Compound & Space group & System & Method & Remark & Result \\
\hline
CrLaOS2 & Pnma & - & r²SCAN & - & rms vibrational amplitude of lanthanum along a single axis at T = 298 K 0.074 angstrom; rms vibrational amplitude of chromium along a single axis at T = 298 K 0.070 angstrom; rms vibrational amplitude of oxygen along a single axis at T = 298 K 0.079 angstrom; rms vibrational amplitude of sulfur along a single axis at T = 298 K 0.079 angstrom \\
CrNaSSe & R3m & - & r²SCAN & without LO-TO splitting & highest-frequency Γ mode without LO–TO splitting 321 cm-1 \\
CrPSeS3 & C2/m & - & r²SCAN+rVV10 & - & mean force-constant self-term for Cr 189 N/m; mean force-constant self-term for P 336 N/m; mean force-constant self-term for Se 160 N/m; mean force-constant self-term for S 158 N/m \\
SnP2Se6 & R3 & at 300 K & r²SCAN+rVV10 & - & κph 2.2 W/(m·K); isotopically pure κph 2.2 W/(m·K); κL at 100 nm grain size 1.4 W/(m·K); lattice thermal diffusivity 1.5 mm²/s; isochoric heat capacity Cv 1.45 MJ/(m³ K); heat-capacity-weighted anharmonic phonon linewidth as a percentage of frequency 1.5 \\
BeCdGe2P4 & I-4 & temp. 600 K & r²SCAN & - & 50% quantile of the κL-weighted phonon frequency distribution 47 cm-1; 90% quantile of the κL-weighted phonon frequency distribution 115 cm-1 \\
Ag3F3O3Se & R3 & - & r²SCAN & - & mean force-constant self-term for Ag 56 N/m; mean force-constant self-term for Se 579 N/m; mean force-constant self-term for O 197 N/m; mean force-constant self-term for F 67 N/m \\
MgAgP & F-43m & - & r²SCAN & without LO-TO splitting & highest-frequency Γ mode without LO–TO splitting 266 cm-1 \\
O2SrZn & Pna21 & conduction-band electrons & HSE06 + spin-orbit coupling & - & Seebeck coefficient S at T = 900 K and doping concentration 1e+18 cm⁻³ -507 μV/K; Seebeck coefficient S at T = 900 K and doping concentration 1e+19 cm⁻³ -312 μV/K; Seebeck coefficient S at T = 900 K and doping concentration 1e+20 cm⁻³ -135 μV/K \\
MgN2Sn & I-42d & temp. 600 K & r²SCAN & - & κph 23 W/(m·K); isotopically pure κph 24 W/(m·K); κL at 100 nm grain size 11 W/(m·K); lattice thermal diffusivity 8.4 mm²/s; isochoric heat capacity Cv 2.72 MJ/(m³ K); heat-capacity-weighted anharmonic phonon linewidth as a percentage of frequency 0.90 \\
Ba2S3Zn & Pnma & - & r²SCAN+rVV10 & without LO-TO splitting & highest-frequency Γ mode without LO–TO splitting 319 cm-1 \\
defect chalcopyrite Ga2MgSe4 & - & - & r²SCAN+rVV10 & - & u_rms,∥c(Mg, 298 K) 0.129 angstrom; rms displacement of Mg perpendicular to c at 298 K 0.113 angstrom; u_rms,∥c(Ga, 298 K) 0.101 angstrom; rms displacement of Ga perpendicular to c at 298 K 0.108 angstrom; u_rms,∥c(Se, 298 K) 0.107 angstrom; rms displacement of Se perpendicular to c at 298 K 0.106 angstrom \\
scheelite-type AsO4Sm & - & temp. 600 K & r²SCAN & - & median heat-carrier MFP 20 nm; median vg of heat-carrying phonons 3.0 km s⁻¹; median τph (heat carriers) 5.1 ps \\